Compound & Symmetry & System & Method & Remark & Result \\
\hline
NiV2Se6 & C2/m & sheet, 1 layer & r2SCAN+D3(BJ) & - & mean nearest-neighbour (NN) spacing 2.389 angstrom; separation of the outermost nuclei along the surface normal 3.658 angstrom; a-axis length 3.218 angstrom; lattice parameter b 17.96 angstrom \\
orthorhombic barium zirconium oxide & Imma & bismuth substitutional on zirconium, 1/8 substitution & HISS & - & calculated energy gap between occupied and unoccupied states 0.000 eV \\
orthorhombic ordered MoS$_{1.5}$Se$_{0.5}$ & Pmc2$_1$ & neutral selenium antisite on the sulfur site (site 2 of 3), supercell size: 24 atoms & r2SCAN+D3(BJ) & - & mean radial displacement of the defect's first coordination shell (positive outward) 0.020 angstrom; greatest distance moved by any host atom 0.021 angstrom \\
tetragonal Fe$_8$Zn (110) & I4/mmm & slab thickness = 11.9 Å & HSE06 & - & DOS within ~0.2 eV of E$_F$ 0.422 states/eV per atom; spin polarization ratio near the Fermi energy -35.50 %; largest on-site spin moment 3.219 Bohr magnetons \\
hexagonal magnesium boronitride (0001) & P6$_3$/m & slab thickness = 4.5 Å & PBEsol & - & specific surface energy 0.8 J/m2 \\
CdZn2S3 & Cc & (010) surface, 17.6 Å film & PBEsol & - & E$_{vac}$ − E$_{VBM}$ 6.0 eV \\
hexagonal LaH3O3 & P63/m & - & HSE06 & - & volume per atom 10 Å3/atom \\
monoclinic Al$_2$V$_2$O$_7$ (001) & C2/c & slab thickness = 9.7 Å & HISS & - & calculated band-gap energy 3.9 eV \\
orthorhombic NbReS$_2$Te$_2$ & Imm2 & neutral vacancy on the sulfur sublattice (next to 2 Nb and 1 Re), 36-atom supercell, referenced to the pure elements & PET-OMat-S (machine-learned potential) & - & formation enthalpy 3.3 eV \\
Sc4PdAu2Ga & R-3m & neutral Pd-on-Sc antisite (14-fold site), 32-atom cell, from the pure elements & MACE-MPA-0 (machine-learned potential) & - & formation enthalpy 0.3 eV \\
rhombohedral Pt$_3$Cu$_2$ (0001) & R$\bar{3}$m & slab thickness = 10.8 Å & N12 & doubtful: it includes the strain energy of another functional's geometry & specific surface energy 1.1 J/m2 \\
hexagonal ScCo$_6$Ge$_6$ (10$\bar{1}$1) & P6/mmm & slab thickness = 3.8 Å & r2SCAN & - & mean nearest-neighbour (NN) spacing 2.316 angstrom; height difference between the highest and lowest nuclei in the film 4.380 angstrom; shortest interatomic distance d$_{min}$ 2.241 angstrom \\